KNaNb2O6 (space group Pm), -2.25% biaxial strain in the (001) plane
functional: DFT (r2SCAN)
remark: doubtful: two programs disagree under PBEsol
minimum distance from Na to its nearest neighbors: 2.472 Å
longest center-to-vertex distance in the Na coordination polyhedron: 3.230 Å